Calculated properties

Compound & Space group & Case & Functional & Remark & Result \\
\hline
monoclinic HfTiS$_{3}$Se & Cm, #8 & shear strain of +1.8% between the [001] and [010] directions & rev-vdW-DF2 & doubtful: the gap is so narrow that the bands may be crossed or inverted & computed bandgap 0.11 eV \\
monoclinic intermetallic Co$_{2}$AgNi$_{5}$ & P2, #3 & (001) in-plane biaxial strain of -0.75% & EAM (force field) & - & total energy per atom referenced to zero strain 1.214 meV per atom; direction-averaged in-plane stress σ$_{ip}$ (positive for tension) -2.241 GPa \\
FeRh4AuGa2 & P4/mmm & on the lattice of FeRh4CuGa2 & DFT-r2SCAN & - & total magnetic moment per atom 0.62 μ_B/atom \\
hexagonal Ba$_{2}$AuCuAs$_{2}$ (barium gold copper arsenide) & P$\bar{6}$m2, #187 & - & DFT-r2SCAN & - & ΔE$_{f}$ -0.99 eV atom⁻¹ \\
IrCu2Al4 & Cmmm & at 6 GPa & DFT-PBEsol & - & computed bandgap 0.00 eV \\
tetragonal intermetallic V$_{2}$Ir$_{3}$Zn & P4/mmm, #123 & - & DFT-r2SCAN & - & N(E) within ~0.4 eV of E$_{F}$ 0.805 states/eV per atom \\
monoclinic Ag$_{2}$CdSiS$_{2}$Se$_{2}$ & C2, #5 & (001) in-plane biaxial strain of -0.8% & DFT-r2SCAN & - & computed min. direct gap 1.218 eV \\
LaZnAlGaPb & P4mm & - & PET-OMAD-S (machine-learned potential) & doubtful: it relaxed to a cell whose proportions differ from the given one's by over 8% & mean atomic volume 22.9 Å³/atom \\
orthorhombic C$_{3}$H$_{5}$N$_{3}$O$_{8}$ & Cmc2$_{1}$, #36 & (001) in-plane biaxial strain of -1% & HSE06+D3(BJ) & - & computed bandgap 5.59 eV \\
orthorhombic KAg$_{3}$ZrSe$_{2}$S$_{2}$ & Cmm2, #35 & (001) in-plane biaxial strain of +1% & DFT-r2SCAN & - & electron effective mass m* 0.31 m₀ \\
Ba2Cu3Se2Te2 & I4/mmm & - & DFT-r2SCAN & - & mean atomic volume 27.3 Å³/atom \\
triclinic C$_{6}$H$_{12}$N$_{2}$S$_{4}$ & P$\bar{1}$, #2 & - & r²SCAN+D3(BJ) & - & mean atomic volume 10.3 Å³/atom \\
tetragonal Sr$_{2}$Ca$_{2}$Bi$_{2}$Se (strontium calcium bismuth selenide) & I4/mmm, #139 & P = 1 GPa & DFT-r2SCAN & - & mean atomic volume 35.0 Å³/atom \\
rhombohedral InFeB$_{2}$O$_{6}$ & R$\bar{3}$, #148 & parallel (FM) spin order & TASK & - & max. atomic spin moment m$_{s}$ 4.317 Bohr magnetons \\
monoclinic In$_{3}$Ga$_{2}$AlP$_{6}$ (indium gallium aluminum phosphide) & Pm, #6 & - & PBEsol+D3 & - & hole effective mass m$_{h}$* harmonically averaged over directions 0.211 m₀ \\
hexagonal WNb$_{2}$S$_{6}$ (tungsten niobium sulfide) & P$\bar{6}$m2, #187 & P = 1 GPa & r²SCAN+D3(BJ) & - & mean atomic volume 18.9 Å³/atom \\
HfZrSeO5 & Pm & -0.5% uniaxial strain along [010] & HSE06+D3 & - & mean atomic volume 13.4 Å³/atom \\
orthorhombic SrRu$_{2}$GeAs & Fmm2, #42 & Fmm2 ordered phase & vdW-DF3-opt1 & doubtful: it includes the strain energy of another functional's geometry & relative energy E$_{rel}$ (reference: I4mm ordering) 0.666 meV per atom \\
tetragonal BaMnNiAs$_{2}$ (barium manganese nickel arsenide) & I$\bar{4}$m2, #119 & two-up, one-down spin sequence & DFT-PBEsol & - & N(E) within ~0.4 eV of E$_{F}$ 0.779 states/eV per atom; spin polarisation of the electronic states near the Fermi level 6.09 %; max. atomic spin moment m$_{s}$ 2.710 Bohr magnetons \\
tetragonal NaFe$_{2}$Sb$_{2}$ (sodium iron antimonide) & I4/mmm, #139 & uniaxial [100] strain of +1.6%, laterally clamped & DFT-PBEsol & - & N(E) within ~0.2 eV of E$_{F}$ 0.486 states/eV per atom; spin polarisation of the electronic states near the Fermi level 4.85 %; max. atomic spin moment m$_{s}$ 2.053 Bohr magnetons; total energy per atom referenced to zero strain 0.811 meV per atom; stress along the uniaxial loading direction (positive for tension) 1.069 GPa \\
HfZrSbP & P-6m2 & - & PET-MAD-S 1.6 (machine-learned potential) & - & ΔE$_{f}$ -1.20 eV atom⁻¹ \\
orthorhombic AgAlSTe & I2$_{1}$2$_{1}$2$_{1}$, #24 & - & WC & - & electron effective mass m* 0.18 m₀ \\
tetragonal intermetallic Fe$_{5}$Co$_{2}$Pt & I$\bar{4}$m2, #119 & - & DFT-PBEsol & doubtful: the cells may differ in a second way, such as a distortion that only some of them made, so their differences needn't come from the stated change & total magnetic moment per atom 2.11 μ_B/atom \\
monoclinic K$_{2}$Li$_{2}$HfTe$_{4}$ (potassium lithium hafnium telluride) & C2/m, #12 & - & DFT-HSE06 & - & B$_{0}$ 25 GPa \\